Crystal & Symmetry & Functional & Electron effective mass [m_e] \\
\hline
ZrSn3C4 & P-43m, cubic & GLLB-SC & 0.42 \\